DFT results

Q: What does r²SCAN give for In₆PtGe₂O₉ (space group Fm-3m, no. 225)?
A: The one-dimensional rms displacement of Pt atoms at 0 K is 0.029 Å, the one-dimensional rms displacement of In atoms at 0 K is 0.036 Å, the one-dimensional rms displacement of Ge atoms at 0 K is 0.035 Å and the one-dimensional rms displacement of O atoms at 0 K is 0.057 Å.

Q: What does r²SCAN give for Bi6ZrO8(PO4)2 (space group C2)?
A: The second-order elastic constant C11 is 87.5 GPa, the second-order elastic constant C12 is 27.6 GPa, the second-order elastic constant C13 is 47.0 GPa, the second-order elastic constant C22 is 156 GPa, the second-order elastic constant C23 is 32.2 GPa and the second-order elastic constant C33 is 131 GPa.

Task: estimate the r²SCAN result for GaInZn₃O₆ (space group R3m, no. 160).
Answer: second-order elastic constant C11 244 GPa, second-order elastic constant C12 141 GPa, second-order elastic constant C13 119 GPa, second-order elastic constant C33 265 GPa, second-order elastic constant C44 49.3 GPa and second-order elastic constant C14 -4.8 GPa

Q: What does r²SCAN give for Bi₂OSe₂ (space group Cmc2₁, no. 36)?
A: The NLO coefficient d_powder is 50.5 pm/V, the largest nonlinear optical coefficient d with fundamental and second harmonic polarised in the same direction is 120 pm/V and the Miller's delta is 0.036 pm/V.